Calculated properties

[r²SCAN] ScTi2W [Fm-3m]: formation energy = 0.1 eV/atom
[HSE] calcium polonide (CaPo) [Fm-3m]: computed band gap = 2.1 eV
[r²SCAN] In2O5Sn [I41/amd], (001) slab (remark: may be polar): surface energy = 1.4 J/m2
[HSE06, on the structure from r²SCANh] GeHg2P4Si [I-4]: electronic permittivity in HSE06 = 11.54